Relaxed structures from a DFT study of the gas-phase ligand exchange PtF6 + SiH2I2 → PtF5I + SiH2FI

They can include metastable forms and fragments. Learned potentials proposed many of the starting structures.

An intermediate (6 F, 2 H, 2 I, 1 Pt and 1 Si atoms, triplet), relaxed in ωB97X-D3(BJ):
12
pbc="F F F"
Pt -0.512 0.91 0.258
F 1.04 1.522 1.341
F -1.042 2.695 0.11
F -1.509 0.865 1.958
F -1.993 0.269 -0.728
F 0.523 0.862 -1.344
F 0.142 -1.083 0.321
I 0.857 -4.049 -0.618
Si 0.751 -1.702 -1.126
H -0.238 -1.478 -2.18
H 2.117 -1.198 -1.284
I -0.136 2.387 3.293
